O_N near the SiO$_{2}$/Si$_{3}$N$_{4}$ interface, layer: amorphous Si$_{3}$N$_{4}$, distance from interface 2: 0.5 Å, bonded atoms: 3 Si
functional: r²SCAN
remark: one site in one model; the same calculation in HSE06 missed its lab check
transition level above valence band of amorphous Si3N4 (+1/0): 1.52 eV
transition level above valence band of amorphous Si3N4 (0/-1): 2.11 eV

interstitial H near the interface of amorphous Al2O3 on amorphous Si3N4, 0.5 Å into the amorphous Al2O3 from interface 2, bonded to 1 O at charge +1, bonded to 2 Al at charge -1
functional: HSE
remark: one site in one model; a metastable level; the H stays a proton, with its electrons on the stack's own atoms; its depth differs with its charge; this method missed its lab check
transition level above valence band of amorphous Si3N4 (+1/0): 2.42 eV
transition level below conduction band of amorphous Si3N4 (+1/0): 2.02 eV
transition level above valence band of amorphous Al2O3 (+1/0): 4.59 eV
transition level below conduction band of amorphous Al2O3 (+1/0): 0.85 eV
transition level above valence band of amorphous Si3N4 (0/-1): 1.19 eV
transition level below conduction band of amorphous Si3N4 (0/-1): 3.25 eV